## ordered ZnSe₀.₂₅S₀.₇₅ [P-43m, No. 215], Si-on-Zn substitution, ordered alloy
DFT-r2SCAN results
QTAIM charge of the Si atom with the defect in the +2 charge state: 2.56 e
QTAIM charge of the Si atom with the defect in the 0 charge state: 0.96 e

## clean (100) surface of copper, Mg atom (in C5H5Mg; bonded to 5 C, and to 4 Cu of the surface) of reacted MgCp2 (split into C5H5Mg (on Cu) and C5H5 (on Cu)), surface coverage 0.99 nm⁻²
r²SCAN on r²SCAN+rVV10 geometries results
remark: other products may be lower
Q_Bader of Mg (ground state): 1.52 e
Mg Bader charge (core-hole state, incl. hole charge): 1.17 e
adsorbate's uptake of Bader electrons in response to core ionisation (overstates the charge transfer): 1.26